Simulation summary

With harmonic transition-state theory on r2SCAN+rVV10//rev-vdW-DF2, we obtain for the reaction Ru(PhEt)(chd)* → Ru(cyclo[C(CHCH3)CHCHCHCHCH])(chd)* + H* on Ru(10-11) (PhEt: ethylbenzene, chd: 1,3-cyclohexadiene) (remark: the same calculation in rev-vdW-DF2 missed its lab check on barriers; an adsorbate's ring lies on the surface, and has nearly left its metal) a log10 of the reverse rate coefficient in s⁻¹ per surface site at 300 °C, for unit coverages of the reacting species of -22.9. Calculations on the reaction SiIN(C(CH3)(NCH(CH3)2))(CH(CH3)2)* → SiN(C(CH3)(NCH(CH3)2))(CH(CH3)2)* + I* on Ni/Si-terminated NiSi(010) (axes b < a < c) with harmonic transition-state theory on r2SCAN+rVV10//rev-vdW-DF2 (remark: the same calculation in rev-vdW-DF2 missed its lab check on barriers; the surface itself rearranges) yield a log10 of the reverse rate coefficient in s⁻¹ per surface site at 300 °C, for unit coverages of the reacting species of 5.2. Calculations on the reaction Co(CH2CCH2)(CO)* → Co(CO)* + CH2CCH2* on Co(0001) with harmonic transition-state theory on r2SCAN+rVV10//rev-vdW-DF2 (remark: the same calculation in rev-vdW-DF2 missed its lab check on barriers; a ligand is bound by another atom than usual; the program warned about an electronic state; the saddle has no imaginary mode on a rigid slab; its magnetic state may differ from rev-vdW-DF2's) yield a log10 of the reverse rate coefficient in s⁻¹ per surface site at 300 °C, for unit coverages of the reacting species of 13.1. Calculations on the reaction NH3* + F* → NH2* + HF* on Mo(321) precovered with 10.8 F per nm² (1.11 nm² cell) with harmonic transition-state theory on optB88-vdW//rev-vdW-DF2 (remark: the same calculation in rev-vdW-DF2 missed its lab check on clean surfaces' barriers) yield a log10 of the reverse rate coefficient in s⁻¹ per surface site at 300 °C, for unit coverages of the reacting species of 8.4. Calculations on the reaction Rh(C2H4)2(Cp)* → Rh(cyclo[CCHCHCHCH])(C2H4)2* + H* on Rh(111) with harmonic transition-state theory on rev-vdW-DF2 (remark: this method missed its lab check on barriers; an adsorbate's ring lies on the surface, and has nearly left its metal) yield a log10 of the reverse rate coefficient in s⁻¹ per surface site at 300 °C, for unit coverages of the reacting species of -7.1. Calculations on the BH3* → BH2* + H* step on the (211) facet of Ir precovered with 1.6 hfac per nm² (1.82 nm² cell, hfac: hexafluoroacetylacetonate) with harmonic transition-state theory on r2SCAN+rVV10//rev-vdW-DF2 (remark: the same calculation in rev-vdW-DF2 missed its lab check on clean surfaces' barriers; an adsorbed state may be short-lived; no saddle, as the path falls straight to the products; may be too fast, as any rise to the separated fragments isn't counted; a reactant or product has no intact minimum; further bonds break past the saddle) yield a log10 of the reverse rate coefficient in s⁻¹ per surface site at 300 °C, for unit coverages of the reacting species of 11.8. With harmonic transition-state theory on RPBE//rev-vdW-DF2, we obtain for CuI* → Cu* + I* on Al-terminated θ-CuAl2(001) with 15.7 Al/nm² preadsorbed (slab area 1.46 × 10⁻¹⁴ cm² per cell) (remark: the surface itself rearranges; an adsorbed state may be short-lived) a log10 of the reverse rate coefficient in s⁻¹ per surface site at 300 °C, for unit coverages of the reacting species of 10.6. With harmonic transition-state theory on rev-vdW-DF2, we obtain for the decomposition of SiH3CH3* to SiH2CH3* + H* over silicon-terminated Mo3Si(110) with preadsorbed molybdenum (17.7 atoms/nm²) (slab area 1.35 × 10⁻¹⁴ cm² per cell) (remark: this method missed its lab check on clean surfaces' barriers; an adsorbed state may be short-lived; no saddle, as the path falls straight to the products; may be too fast, as any rise to the separated fragments isn't counted; a reactant or product has no intact minimum; further bonds break past the saddle) a log10 of the reverse rate coefficient in s⁻¹ per surface site at 300 °C, for unit coverages of the reacting species of -1.8.